First-principles data

Q: What does HSE06-D3(BJ)//r2SCAN+rVV10 give for WCl5 adsorbed on a full inhibitor layer of bis(dimethylamino)dimethylsilane (bound by SiMe2(NMe2)2 + H* → SiC4H12N* + C2H7N; 2.1 per nm²), less one molecule per cell, on amorphous SiO<sub>2</sub> surface bearing 4.1 OH groups per nm² (1.45 nm² cell) (remark: not checked against measurements; a better pose may have been missed; one patch of a glass that a learned potential made; the reference layer relaxed to a lower form; the slab has a lower form)?
A: The molecular E<sub>ads</sub>, negative for exothermic adsorption is -0.98 eV.

Task: estimate the rev-vdW-DF2//r2SCAN+rVV10 result for HfCl4 adsorbed on a full inhibitor layer of diethyl sulfide (bound by Et2S → C4H9S* + ½ H2; 2.7 per nm²) on clean (111) facet of Cu (1.48 nm² cell) (remark: not checked against measurements; the inhibitors move aside, over an unknown barrier).
Answer: molecular E<sub>ads</sub>, negative for exothermic adsorption -0.70 eV

Task: estimate the optB88-vdW//r2SCAN+rVV10 result for tricarbonyl(cycloheptatriene)molybdenum adsorbed on a full inhibitor layer of butylphosphonic acid (bound by BuPO3H2 + OH* → PC4H10O3* + H2O; 5.4 per nm²) on amorphous Al2O3 with 7.2 OH per nm² (1.11 nm² cell) (remark: not checked against measurements; one patch of a glass that a learned potential made; the reference layer relaxed to a lower form; the slab has a lower form).
Answer: molecular E<sub>ads</sub>, negative for exothermic adsorption -0.96 eV

Q: What does rev-vdW-DF2//r2SCAN+rVV10 give for tricarbonyl(trimethylenemethane)ruthenium adsorbed on a full inhibitor layer of acetic acid (bound by AcOH + OH* → C2H3O2* + H2O; 6.7 per nm²) on amorphous HfO2 with 6.7 OH per nm² (1.19 nm² cell) (remark: not checked against measurements; one patch of a glass that a learned potential made)?
A: The molecular E<sub>ads</sub>, negative for exothermic adsorption is -0.57 eV.

Task: estimate the rev-vdW-DF2//r2SCAN+rVV10 result for MoOF4 adsorbed on a full inhibitor layer of bis(dimethylamino)dimethylsilane (bound by SiMe2(NMe2)2 → SiC4H12N* + C2H6N*; 1.1 per nm²) on clean TiN(100) (1.78 nm² cell) (remark: not checked against measurements; its electronic state is in doubt).
Answer: molecular E<sub>ads</sub>, negative for exothermic adsorption -4.18 eV

Task: estimate the optB88-vdW//r2SCAN+rVV10 result for H2O adsorbed on a full inhibitor layer of aniline (bound by aniline + OH* → C6H6N* + H2O; 2.7 per nm²) on amorphous TiO<sub>2</sub> surface bearing 4.1 OH groups per nm² (1.46 nm² cell) (remark: r2SCAN+rVV10 missed its lab check on layers' densities and losses; one patch of a glass that a learned potential made).
Answer: molecular E<sub>ads</sub>, negative for exothermic adsorption -0.69 eV

Q: What does r2SCAN+rVV10 give for (2,4-dimethylpentadienyl)(ethylcyclopentadienyl)ruthenium adsorbed on clean (110) facet of Mo (1.12 nm² cell) (remark: crowded by its periodic images; the adsorbed molecule has a nearly broken bond)?
A: The molecular E<sub>ads</sub>, negative for exothermic adsorption is -3.97 eV.

Q: What does r2SCAN+rVV10 give for MoF6 adsorbed on OH-terminated a-MoO<sub>3</sub> (4.1 OH/nm²) as a model for molybdenum native oxide (1.46 nm² cell) (remark: not checked against measurements; one patch of a glass that a learned potential made)?
A: The molecular E<sub>ads</sub>, negative for exothermic adsorption is -0.50 eV.

Task: estimate the optB88-vdW//r2SCAN+rVV10 result for hydridodimethylaluminium adsorbed on amorphous Si3N4 with 4.3 NH2 and 4.3 NH per nm² (1.16 nm² cell) (remark: not checked against measurements; one patch of a glass that a learned potential made; the slab has a lower form).
Answer: molecular E<sub>ads</sub>, negative for exothermic adsorption -1.84 eV

Task: estimate the r2SCAN+rVV10 result for Mo(CO)6 adsorbed on a full inhibitor layer of (dimethylamino)trimethylsilane (bound by SiMe3(NMe2) → SiC5H14N* + ½ H2; 2.0 per nm²) on clean (110) facet of W (1.48 nm² cell) (remark: not checked against measurements; it binds more strongly between the inhibitors).
Answer: molecular E<sub>ads</sub>, negative for exothermic adsorption -0.47 eV

Q: What does HSE06-D3(BJ)//r2SCAN+rVV10 give for HfI4 adsorbed on amorphous Ta<sub>2</sub>O<sub>5</sub> surface bearing 4.7 OH groups per nm² (1.27 nm² cell) (remark: not checked against measurements; includes a surface proton's move; one patch of a glass that a learned potential made; the slab has a lower form)?
A: The molecular E<sub>ads</sub>, negative for exothermic adsorption is -3.08 eV.

Task: estimate the optB88-vdW//r2SCAN+rVV10 result for RuO4 adsorbed on a full inhibitor layer of pyridine (bound by pyridine → pyridine*; 2.5 per nm²), less one molecule per cell, on bare Ru(0001) (1.57 nm² cell) (remark: not checked against measurements).
Answer: molecular E<sub>ads</sub>, negative for exothermic adsorption -4.23 eV

Q: What does HSE06-D3(BJ)//r2SCAN+rVV10 give for dicarbonyl(cyclopentadienyl)cobalt adsorbed on Cu<sub>2</sub>O(100) with 5.6×10¹⁴ cm⁻² bridging OH (copper native oxide model) (1.43 nm² cell) (remark: not checked against measurements)?
A: The molecular E<sub>ads</sub>, negative for exothermic adsorption is -0.86 eV.

Q: What does rev-vdW-DF2//r2SCAN+rVV10 give for (benzene)(1,3-cyclohexadiene)ruthenium adsorbed on Si(100)-(2×1):H with one H per dimer atom (1.18 nm² cell) (remark: not checked against measurements)?
A: The molecular E<sub>ads</sub>, negative for exothermic adsorption is -0.55 eV.